Q: What does r²SCAN give for CoCr2SeS3 (space group #44)?
A: The one-dimensional r.m.s. amplitude of vibration of cobalt atoms at 0 K is 0.043 Å, the one-dimensional r.m.s. amplitude of vibration of chromium atoms at 0 K is 0.041 Å, the one-dimensional r.m.s. amplitude of vibration of selenium atoms at 0 K is 0.039 Å and the one-dimensional r.m.s. amplitude of vibration of sulfur atoms at 0 K is 0.048 Å.

Q: What does r²SCAN+rVV10 give for Y3In3TiTe8 (space group #166)?
A: The one-dimensional r.m.s. amplitude of vibration of yttrium atoms at 0 K is 0.043 Å, the one-dimensional r.m.s. amplitude of vibration of indium atoms at 0 K is 0.050 Å, the one-dimensional r.m.s. amplitude of vibration of titanium atoms at 0 K is 0.051 Å and the one-dimensional r.m.s. amplitude of vibration of tellurium atoms at 0 K is 0.041 Å.

Task: estimate the r²SCAN result for YNiAl4Ge2 (space group #166).
Answer: one-dimensional r.m.s. amplitude of vibration of yttrium atoms at 0 K 0.039 Å, one-dimensional r.m.s. amplitude of vibration of nickel atoms at 0 K 0.039 Å, one-dimensional r.m.s. amplitude of vibration of aluminum atoms at 0 K 0.052 Å and one-dimensional r.m.s. amplitude of vibration of germanium atoms at 0 K 0.040 Å

Q: What does r²SCAN give for SrMo6S8 (space group R-3)?
A: The one-dimensional r.m.s. amplitude of vibration of strontium atoms at 0 K is 0.051 Å, the one-dimensional r.m.s. amplitude of vibration of molybdenum atoms at 0 K is 0.035 Å and the one-dimensional r.m.s. amplitude of vibration of sulfur atoms at 0 K is 0.051 Å.